Computed values

When PrCsS<sub>2</sub> (space group R-3m) is calculated with DFT (PBEsol) (remark: doubtful), the DOS within ~0.2 eV of E<sub>F</sub> is 1.615 states/eV per atom.
We ran rev-vdW-DF2 on CrV<sub>6</sub>Ge (space group Pm-3) (at 3 GPa) and found that its DOS within ~0.2 eV of E<sub>F</sub> is 0.842 states/eV per atom.
When ZrKTe<sub>2</sub> (space group R3m) is calculated with hybrid DFT (HSE06), the DOS within ~0.2 eV of E<sub>F</sub> is 0.483 states/eV per atom and the ⟨v<sub>F</sub>⟩ is 4.716 10⁵ m/s.
When PtIrRh<sub>6</sub> (space group P4/mmm) is calculated with PBEsol+SOC, the DOS within ~0.2 eV of E<sub>F</sub> is 1.289 states/eV per atom.
When Pd<sub>5</sub>Ir<sub>3</sub> (space group Cmmm) is calculated with vdW-DF2, the DOS within ~0.2 eV of E<sub>F</sub> is 1.589 states/eV per atom and the E − E(P4/mmm) is -4.08 meV per atom.
When Zn<sub>2</sub>Au<sub>3</sub>Nb (space group P4/mmm) is calculated with DFT (LDA), the DOS within ~0.2 eV of E<sub>F</sub> is 0.418 states/eV per atom.
We ran GAM on InNb<sub>7</sub> (space group Cmmm) (at 3 GPa) and found that its DOS within ~0.2 eV of E<sub>F</sub> is 0.902 states/eV per atom.
We ran OFR2 on AuV (space group P4/mmm) (-1.5% uniaxial strain along [001]) and found that its DOS within ~0.2 eV of E<sub>F</sub> is 1.284 states/eV per atom, its ⟨v<sub>F</sub>⟩ is 3.345 10⁵ m/s, its strain energy is 1.207 meV per atom and its longitudinal stress in uniaxial tension (+) or compression (−) is -1.281 GPa.
When Ca2Cd3Cu2 (space group C2/m) (+0.8% biaxial strain in the (001) plane) is calculated with DFT (PBEsol), the DOS within ~0.2 eV of E<sub>F</sub> is 0.465 states/eV per atom, the strain energy is 0.620 meV per atom and the ⟨σ<sub>∥</sub>⟩ (tension positive) is 0.573 GPa.
When Mn<sub>3</sub>Al<sub>7</sub> (space group P3m1) is calculated with DFT (PBEsol), the DOS within ~0.2 eV of E<sub>F</sub> is 0.690 states/eV per atom, the spin polarisation of the electronic states near the Fermi level is -5.40 % and the maximum site-projected spin moment is 1.728 μB.
We ran r²SCAN+SOC on MnRb<sub>3</sub>H<sub>6</sub> (space group Fm-3m) and found that its DOS within ~0.2 eV of E<sub>F</sub> is 0.644 states/eV per atom, its maximum site-projected spin moment is 2.281 μB and its largest absolute orbital contribution to an atom's magnetic moment is 0.075 μB.
We ran DFT (r2SCAN) on GaMn<sub>2</sub>VO<sub>6</sub> (space group R3) (+1.6% biaxial strain in the (0001) plane, other dimensions held) and found that its DOS within ~0.2 eV of E<sub>F</sub> is 0.268 states/eV per atom, its spin polarisation of the electronic states near the Fermi level is 100 %, its maximum site-projected spin moment is 4.173 μB, its strain energy is 7.129 meV per atom and its ⟨σ<sub>∥</sub>⟩ (tension positive) is 6.926 GPa.